formula; case; theory; ionization potential [eV]
gallium selenide (GaSe); two-dimensional structure, under -0.8% of biaxial strain in its plane; DFT-LDA; 5.95